Benchmark for Ba-I

Band gap: calculated: HSEsol 0.00 eV; r2SCAN meta-GGA 0.00 eV; LAK 0.00 eV; DFT-LDA 0.00 eV; PW91+SOC 0.00 eV; DFT (PBE) 0.00 eV; HSE06 hybrid DFT 0.00 eV; r2SCAN+D3(BJ)-ATM 0.00 eV; DFT (PBEsol) 0.00 eV; PBE+D3(BJ) 0.00 eV; PBE+D3 0.00 eV; RPBE 0.00 eV; OFR2 0.00 eV; optB88-vdW 0.00 eV | expt.: 0 eV (bcc, a metal, no gap)